DFT results

At the r²SCAN+rVV10 level, Bi23MoSe30S6 (Cm) (remark: the magnetic order is undecided) shows a magnetic moment of 0.0 Bohr magnetons per atom. According to r²SCAN+rVV10, lithium hafnium tin phosphide (LiHfSnP3) (P-3m1) has a formation enthalpy of -0.6 eV atom⁻¹.